With r2SCAN, we obtain for NbMg2BO6 (Pnma) a magnesium electric field gradient (V_zz) of -0.65 ×10²¹ V/m², an asymmetry parameter η of the Mg EFG tensor of 0.80, a size of the Mg NMR quadrupolar coupling C_Q of 3.13 MHz, a Mg NQR frequency ν_NQR (highest line) of 0.855 MHz, a niobium electric field gradient (V_zz) of 9.83 ×10²¹ V/m² and an asymmetry parameter η of the Nb EFG tensor of 0.71.
Calculations on ZnMg4La5 (P4/mmm) with r2SCAN (remark: metallic, and in good metals electrons carry most of the heat) yield a B/G ratio of 1.70, a speed of sound (longitudinal) of 3.72 km s⁻¹, a transverse acoustic velocity of 2.14 km s⁻¹, an average sound velocity of 2.37 km s⁻¹, a Debye temperature θ_D of 226 K and a minimum lattice thermal conductivity of 0.46 W m-1 K-1.
Calculations on InRb2At6O18 (R-3) with r2SCAN yield a magnetization of 0.027 T and a Fermi-level spin polarization of -71 %.
With r2SCAN+U+rVV10, we obtain for linarite (PbCuSO6H2) an electron occupation of the 1s subshell per hydrogen atom of 0.3, a centre of gravity of the occupied H 1s states with respect to the top of the valence band of -6.79 eV, an electron occupation of the 3p subshell per sulfur atom of 1.2, a centre of gravity of the occupied S 3p states with respect to the top of the valence band of -7.17 eV, an electron occupation of the 2p subshell per oxygen atom of 4.9 and a centre of gravity of the occupied O 2p states with respect to the top of the valence band of -3.99 eV.
With r2SCAN, we obtain for Ni5MnTe (P4/mmm) a total DOS at the Fermi energy calculated with SOC of 0.51 per eV per atom.
Calculations on Mo6Fe3NiN2 (P21) with r2SCAN yield an electron occupation of the 4d subshell per molybdenum atom of 5.1, a barycentre of the filled part of the Mo 4d band referenced to the Fermi energy of -3.04 eV, an electron occupation of the 3d subshell per iron atom of 6.6, a barycentre of the filled part of the Fe 3d band referenced to the Fermi energy of -2.92 eV, an electron occupation of the 3d subshell per nickel atom of 8.8 and a barycentre of the filled part of the Ni 3d band referenced to the Fermi energy of -2.16 eV.
With HSE06, we obtain for SnAu2ZnTe4 (I-42m) a calculated SOC-corrected band gap of 0.00 eV.
Calculations on C5H5N3O (P21/c) with r2SCAN + SOC yield a valence-band spin splitting of 0.00 meV, a valence-band linear Rashba/Dresselhaus spin-splitting coefficient of 0.00 eV Å, a conduction-band spin splitting of 0.00 meV and a CB spin-splitting coefficient α of 0.00 eV Å.
With r2SCAN+rVV10, we obtain for CsNdHgTe3 (Cmcm) an electron DOS effective mass of 0.30 m_0, a conduction band effective density of states N_c at 300 K of 4.1e+18 cm^-3, an energy separation to the next conduction band of 0.44 eV, a hole effective mass of 0.45 m_0, a hole density-of-states effective mass of 0.67 m_0 and an effective density of states for holes at T = 300 K of 1.4e+19 cm^-3.
With r2SCAN, we obtain for Ga8Mn4Y (I4/mmm) (remark: metallic, and in good metals electrons carry most of the heat) a B/G ratio of 1.72, a speed of sound (longitudinal) of 4.46 km s⁻¹, a transverse acoustic velocity of 2.55 km s⁻¹, an average sound velocity of 2.83 km s⁻¹, a Debye temperature θ_D of 335 K and a minimum lattice thermal conductivity of 0.84 W m-1 K-1.
Calculations on IrNaK2F6 (I4/m) with r2SCAN yield a mean Bader atomic volume of potassium of 19.0 Å^3, a mean Bader atomic volume of sodium of 7.3 Å^3, a mean Bader atomic volume of iridium of 13.6 Å^3 and a mean Bader atomic volume of fluorine of 14.6 Å^3.
With r2SCAN, we obtain for Y2MgGa3 (Fmmm) an Y 4d partial density of states at the Fermi level per eV per Y atom of 0.80, a Ga 4s partial density of states at the Fermi level per eV per Ga atom of 0.018 and a Ga 4p partial density of states at the Fermi level per eV per Ga atom of 0.24.
Calculations on Hg2SrRb3Cl9 (P-3m1) with r2SCAN+rVV10 yield a mean atomic volume of 31.0 Å^3/atom.
With r2SCAN, we obtain for NiCo2Y (R-3m) an Y 4d partial density of states at the Fermi level per eV per Y atom of 0.24, a Co 3d partial density of states at the Fermi level per eV per Co atom of 0.53 and a Ni 3d partial density of states at the Fermi level per eV per Ni atom of 0.48.
With r2SCAN+rVV10 shifted to the HSE06 gap, we obtain for Tl5PS4Cl2 (Amm2) a static refractive index n(0) of 2.44, an optical dielectric constant of 5.96, a refractive index at 589 nm of 2.65, a zero-frequency electronic birefringence Δn(0) of 0.140, a double refraction for 589 nm light of 0.228 and a direct absorption onset at α = 1 μm⁻¹ of 2.47 eV.
With r2SCAN, we obtain for Au2CuIn (Pmmn) an elastic stiffness C11 of 174 GPa, an elastic stiffness C12 of 113 GPa, an elastic stiffness C13 of 119 GPa, an elastic stiffness C22 of 141 GPa, an elastic stiffness C23 of 117 GPa and an elastic stiffness C33 of 118 GPa.